crystal & case & functional & shortest V-S distance [Å] & deformation energy of the sheet [eV] \\
\hline
single V adatom on suspended single-layer 1H-MoS$_2$ in which one vertical S pair is replaced by O & at the energy maximum along the penetration reaction coordinate & r²SCAN+rVV10 & 2.43 & 6.44 \\